First-principles data

Q: What does optB88-vdW//r2SCAN+rVV10 give for the reaction HfCp(NMe2)3 → Hf(NMe2)3* + C5H5* (HfCp(NMe2)3 = (cyclopentadienyl)tris(dimethylamido)hafnium) on clean (111) facet of Ir (1.02 nm² cell) (remark: not checked against measurements)?
A: The reaction energy from the separated reactants to the adsorbed products is -2.84 eV.

Task: estimate the rev-vdW-DF2//r2SCAN+rVV10 result for the reaction MoF6 → MoF5* + F* at a full inhibitor layer of acetylacetone (enol) (bound by Hacac → C5H7O2* + ½ H2; 3.3 per nm²) on clean (110) facet of Mo (1.54 nm² cell) (remark: not checked against measurements; a product has no bond to the surface, and might desorb).
Answer: reaction energy from the separated reactants to the adsorbed products -1.15 eV

Q: What does rev-vdW-DF2//r2SCAN+rVV10 give for the reaction [C6H5N]H* + Mo(NtBu)2(NMe2)2 → [C6H5N]Mo(NtBu)2(NMe2)* + HNMe2 (Mo(NtBu)2(NMe2)2 = bis(tert-butylimido)bis(dimethylamido)molybdenum) at a full inhibitor layer of aniline (bound by aniline → C6H6N* + ½ H2; 2.7 per nm²) on clean (110) facet of W (1.48 nm² cell) (remark: not checked against measurements)?
A: The reaction energy from the separated reactants to the adsorbed products is -0.92 eV and the overall energy change of reaction from isolated reactants to isolated products is -0.42 eV.

Q: What does RPBE//r2SCAN+rVV10 give for the reaction Hf(MeCp)2Me2 → Hf(MeCp)Me2* + MeCp* (Hf(MeCp)2Me2 = dimethylbis(methylcyclopentadienyl)hafnium) on bare Cu(111) (1.48 nm² cell) (remark: not checked against measurements)?
A: The ΔE, separated reactants → adsorbed products, annealed surface is 1.64 eV.

Task: estimate the optB88-vdW//r2SCAN+rVV10 result for the reaction O-H* + Ru(tmm)(CO)3 → O-Ru(CO)3(tmm·H)* (Ru(tmm)(CO)3 = tricarbonyl(trimethylenemethane)ruthenium) at a full inhibitor layer of aniline (bound by aniline + OH* → C6H6N* + H2O; 2.7 per nm²), less one molecule per cell, on amorphous MoO₃ surface bearing 4.1 OH groups per square nanometer, a model of the native oxide on Mo metal (1.46 nm² cell) (remark: not checked against measurements; a structure isn't fully relaxed; one patch of a glass that a learned potential made).
Answer: reaction energy from the separated reactants to the adsorbed products -0.73 eV

Q: What does HSE06-D3(BJ)//r2SCAN+rVV10 give for the reaction C7H5O2* + H* → PhCOOH at a full inhibitor layer of benzoic acid (bound by PhCOOH + OH* → C7H5O2* + H2O; 4.5 per nm²) on amorphous Al2O3 with 7.2 OH per nm² (1.11 nm² cell) (remark: r2SCAN+rVV10 missed its lab check on layers' densities and losses; one patch of a glass that a learned potential made; the slab has a lower form)?
A: The reaction energy excluding product desorption is 1.10 eV, the energy of reaction to the separated products is 1.53 eV and the desorption energy E_des of the gas-phase product is 0.43 eV.

Q: What does optB88-vdW//r2SCAN+rVV10 give for the reaction C6H17N2Si* → CH2* + C5H15N2Si* at a full inhibitor layer of bis(dimethylamino)dimethylsilane (bound by SiMe2(NMe2)2 → SiC6H17N2* + ½ H2; 0.7 per nm²) on bare Co(0001) (1.47 nm² cell) (remark: r2SCAN+rVV10 missed its lab check on layers' densities and losses; the products may lie far above their lowest places)?
A: The reaction energy excluding product desorption is -0.02 eV.

Q: What does optB88-vdW//r2SCAN+rVV10 give for the reaction [C6H6N]* + HfCl4 → Cl* + [C6H6N]HfCl3 at a full inhibitor layer of aniline (bound by aniline + OH* → C6H6N* + H2O; 3.3 per nm²) on hydroxylated h-La₂O₃(0001) with 10.0 OH nm⁻² (1.20 nm² cell) (remark: not checked against measurements; in the adsorbed product the ligand only bridges to the surface; other bonds change too; the slab has a lower form; the surface has many forms, and lower ones may exist)?
A: The reaction energy from the separated reactants to the adsorbed products is -1.22 eV.

Task: estimate the optB88-vdW//r2SCAN+rVV10 result for the reaction BuSH → SBu* + H* (by S-H scission, on the surface's metal atoms; BuSH = butanethiol) on bare cubic TaN(100), distorted (1.54 nm² cell) (remark: not checked against measurements; a structure isn't fully relaxed; its electronic state is in doubt; the ideal slab's distortion is peculiar to this cell).
Answer: ΔE, separated reactants → adsorbed products, annealed surface -2.57 eV

Task: estimate the r2SCAN+rVV10 result for the reaction O-[C5H13O2Si]* + MoO2Cl2 → O-MoOCl2(O[C5H13O2Si])* at a full inhibitor layer of trimethoxy(propyl)silane (bound by Si(nPr)(OMe)3 + H* → SiC5H13O2* + CH4O; 2.0 per nm²), less one molecule per cell, on amorphous WO₃ with 4.1 OH/nm² (model of the native oxide on W) (1.46 nm² cell) (remark: not checked against measurements; one patch of a glass that a learned potential made).
Answer: reaction energy from the separated reactants to the adsorbed products -0.17 eV

Q: What does HSE06-D3(BJ)//r2SCAN+rVV10 give for the reaction O-H* + Hf(NMe2)4 → O-Hf(NMe2)3* + HNMe2 (with further changes of bonds; Hf(NMe2)4 = tetrakis(dimethylamido)hafnium) on GaN(0001), with OH on three in four of the top Ga atoms and H2O on the rest (1.05 nm² cell) (remark: not checked against measurements; other bonds change too; the polar slab has an unscreened field; the slab has a lower form)?
A: The overall energy change of reaction from isolated reactants to isolated products is -4.02 eV.

Q: What does rev-vdW-DF2//r2SCAN+rVV10 give for the reaction Mo(CO)6 → MoC6O6* (in which its C bonds to the surface's O) on bare amorphous HfO2 (1.19 nm² cell) (remark: not checked against measurements; one patch of a glass that a learned potential made)?
A: The reaction energy from the separated reactants to the adsorbed products is -0.94 eV.